## GaSSbSe3 (P1, triclinic)
r2SCAN results
volume: 29.3 Å³/atom